Computed values

r2SCAN gives the (100) surface of Hg5SeTe4 (I-4) (20.3 Å film) a VBM depth below vacuum of 5.24 eV.

LDA predicts that the cesium rubidium niobium iodide CsRbNbI6 (#216) has a DOS near E_F (about ±0.4 eV) of 0.664 states/eV per atom.

Measurements on AlCo (Pm-3m) find a = 2.86 Å (CsCl type). PBEsol predicts that B2 AlCo (#221) has an a-axis length of 2.823 Å.

GW (G0W0@r²SCAN) predicts that the (100) facet of calcium magnesium germanide CaMgGe (#62) (7.4 Å film) has a computed electronic band gap of 0.30 eV.

HSE06 predicts that Cd substituting for Ga (14-fold site) in YRh4CuGa2 (P4/mmm) (1 in 8) has a DOS near E_F (about ±0.4 eV) of 0.354 states/eV per atom.

r2SCAN predicts that the (10-10) facet of manganese hafnium fluoride MnHfF6 (#148) (8.3 Å film) has an average nearest-neighbour interatomic distance of 1.963 Å, a slab thickness between the outermost nuclei of 9.130 Å and a min. internuclear distance of 1.818 Å.

AM05 predicts that Ga replacing Pt (Ga_Pt) in Pt3Al intermetallic (#221) (1 in 24) has a DOS near E_F (about ±0.4 eV) of 0.491 states/eV per atom.

vdW-DF3-opt1 gives Br replacing Cl (Br_Cl) (next to 1 Na and 1 Sc) in sodium scandium indium chloride NaScIn2Cl6 (#146) (1 in 18) a computed largest energy gap near the Fermi level of 2.981 eV and a computed energy separation between the highest filled and lowest empty states of 2.981 eV.